Q: What does HSE06 give for an interstitial rhodium atom in hexagonal gallium nitride (charge +1, spin 1, about C3v symmetry, nucleus: N with 4 Ga at 1.92 to 2.13 Å and 1 Rh at 2.22 Å, 2.22 Å from the atom with the most spin, mean of 3 alike)?
A: The principal ¹⁴N hyperfine value (smallest in size) is 10.8 MHz, the principal ¹⁴N hyperfine value (middle in size) is 11.1 MHz, the principal ¹⁴N hyperfine value (largest in size) is 16.2 MHz and the core-polarization part of the isotropic ¹⁴N hyperfine coupling is -1.15 MHz.